According to G0W0 from r²SCAN + r²SCAN+rVV10 relaxation energies, P_Mo in rhombohedral MoS2 (remark: not converged with the cell's size; not checked against measurements) has a (0/1-) CTL above the VBM of 0.32 eV.